| formula | space group | case | theory | E_surf [J/m²] |
|---|---|---|---|---|
| Ti2V2C3 (001) | C2/m | 14.8 Å thick film | GGA-PBEsol | 2.65 |